formula	symmetry	case	theory	remark	result	lab value
Cr2PBr2I	Pmm2	no spin	rev-vdW-DF2	-	density of states within about 0.2 eV of the Fermi level 1.317 states/eV per atom; energy relative to the ferromagnetic start 709.2 meV per Cr atom	-
NbO₂	P4₂/mnm, #136	with the lattice vectors of VO₂	PBE	-	density of states within about 0.2 eV of the Fermi level 0.517 states/eV per atom	-
NaAgAs	P63/mmc	-	PBE	doubtful	density of states within about 0.2 eV of the Fermi level 0.453 states/eV per atom	-
Zn₃Mn	Cmmm, #65	with the lattice vectors of MnCu₃	PBEsol	-	density of states within about 0.2 eV of the Fermi level 0.621 states/eV per atom; mean Fermi velocity 3.469 10⁵ m/s; spin polarisation near the Fermi level -13.91 %; largest spin moment on one atom 2.110 μB	unstrained Zn3Mn (α): ordered moment 2.5 μB (for Mn, neutron diffraction)
CoRuSi₂Sb₂	R3m, #160	-0.5% (0001) biaxial strain	PBEsol	-	density of states within about 0.2 eV of the Fermi level 0.316 states/eV per atom; energy relative to the unstrained cell 0.223 meV/atom; mean in-plane stress, positive in tension -0.403 GPa	-
PtGe	F-43m	-	revPBE	-	density of states within about 0.2 eV of the Fermi level 0.438 states/eV per atom; mean Fermi velocity 9.169 10⁵ m/s	-
NiCo₂Ir	P4/mmm, #123	pressurized to 16 GPa	PBEsol	-	density of states within about 0.2 eV of the Fermi level 1.444 states/eV per atom; mean Fermi velocity 2.704 10⁵ m/s; spin polarisation near the Fermi level -32.15 %; largest spin moment on one atom 1.485 μB	-
ZrSnTe4	-	sheet	PW91	-	density of states within about 0.2 eV of the Fermi level 0.346 states/eV per atom	-
BiSb	F-43m	-	MS2	-	density of states within about 0.2 eV of the Fermi level 0.506 states/eV per atom; mean Fermi velocity 5.829 10⁵ m/s; energy relative to the P2/m structure 331.3 meV/atom	-
Sr2NiCoO6	P4/mmm	-	PBEsol	-	density of states within about 0.2 eV of the Fermi level 0.835 states/eV per atom; spin polarisation near the Fermi level -76.73 %	-
PtIrP₂F₂	P3m1, #156	pressurized to 1.5 GPa	revPBE	-	density of states within about 0.2 eV of the Fermi level 0.502 states/eV per atom	-
Al₂RhRu₃Ti₂	P4/mmm, #123	-2% (001) biaxial strain	PBE	-	density of states within about 0.2 eV of the Fermi level 0.335 states/eV per atom; mean in-plane stress, positive in tension -8.703 GPa	-
RuTiSr₂O₆	P4/mmm, #123	+1.2% (100) biaxial strain	r²SCAN	-	density of states within about 0.2 eV of the Fermi level 0.133 states/eV per atom; spin polarisation near the Fermi level -86.05 %; largest spin moment on one atom 1.432 μB; energy relative to the unstrained cell 3.811 meV/atom; mean in-plane stress, positive in tension 4.548 GPa	-
NbTa₂Si₆	C222, #21	sheared by +6.75% between the [100] and [001] axes	PBE	-	density of states within about 0.2 eV of the Fermi level 0.379 states/eV per atom; energy relative to the unstrained cell 28.83 meV/atom; shear stress 9.142 GPa	-
RuO₂	P4₂/mnm, #136	-	SCAN	-	density of states within about 0.2 eV of the Fermi level 0.472 states/eV per atom	-
ordered Ta₀.₅Nb₀.₅C	P3m1, #156	with the lattice vectors of TaNbN₂	r²SCAN	-	density of states within about 0.2 eV of the Fermi level 0.612 states/eV per atom; mean Fermi velocity 4.216 10⁵ m/s	-
L12 GaPt₃	-	-	AM05	-	density of states within about 0.2 eV of the Fermi level 0.636 states/eV per atom; mean Fermi velocity 3.528 10⁵ m/s	-
SnAuZnLi	F4̄3m, #216	pressurized to 3 GPa	optB86b-vdW	-	density of states within about 0.2 eV of the Fermi level 0.240 states/eV per atom; mean Fermi velocity 10.62 10⁵ m/s	-
VTaN₂	P3̄m1, #164	-	PBE	-	density of states within about 0.2 eV of the Fermi level 0.437 states/eV per atom; mean Fermi velocity 2.810 10⁵ m/s	-
SnVS₄	-	two-dimensional crystal, +2% in-plane uniaxial strain perpendicular to the shortest lattice vector, other dimensions fixed	PBE	-	density of states within about 0.2 eV of the Fermi level 0.429 states/eV per atom; spin polarisation near the Fermi level 61.28 %; largest spin moment on one atom 0.726 μB	-
Pt₂Si	P6₃/mmc, #194	pressurized to 4 GPa	r2SCAN+rVV10	-	density of states within about 0.2 eV of the Fermi level 0.379 states/eV per atom	-
Cr3Si-type RhNb₃	-	+1.5% uniaxial strain parallel to [110]	PBE	-	density of states within about 0.2 eV of the Fermi level 0.770 states/eV per atom; energy relative to the unstrained cell 2.144 meV/atom; uniaxial stress, positive in tension 2.936 GPa	-
ordered Cd₀.₅Zn₀.₅Bi₂	F222, #22	-	vdW-DF-cx	doubtful	density of states within about 0.2 eV of the Fermi level 0.141 states/eV per atom	-
Zr₂InGaN₄	Cmmm, #65	with the lattice vectors of ScInZr₂N₄	WC	-	density of states within about 0.2 eV of the Fermi level 0.257 states/eV per atom	-